DFT results

compound & space group & case & theory & remark & ⁹¹Zr anisotropic hyperfine coupling constant b (A∥ = a + 2b) [MHz] \\
\hline
monoclinic ZrO2 & P21/c & Cl on O's site next to a vacancy of O, charge +2, spin 1/2, on the O site with 3 Zr at a mean 2.09 Å and the O site with 3 Zr at a mean 2.09 Å, about C1 symmetry, nucleus: Zr with 6 O at 2.03 to 2.29 Å and 1 Cl at 2.55 Å, 6.07 Å from the atom with the most spin & DD-PBE0 on HSE06 geometries & hardly checked against measurements for such a metal; the orbital term is left out, and may be large; the isotropic part lacks core polarization & -1.61 \\